Computed values

rev-vdW-DF2 run on Nb_Al defect 4.3 Å beneath the Al/Rh-terminated (110) surface of RhAl finished: Nb height above the topmost atoms of the clean surface = -4.25 Å, off-center displacement of Nb = 0.06 Å, shortest d(Nb–Rh) = 2.57 Å, shortest d(Nb–Al) = 3.02 Å, AIM atomic charge q_Nb = 1.34 e, maximum atomic displacement d_max in the host = 0.12 Å
rev-vdW-DF2 run on Nb_Cu in Cu(111) (site depth 2.1 Å) finished: Nb height above the topmost atoms of the clean surface = -1.92 Å, off-center displacement of Nb = 0.13 Å, shortest d(Nb–Cu) = 2.58 Å, AIM atomic charge q_Nb = 0.98 e, maximum atomic displacement d_max in the host = 0.18 Å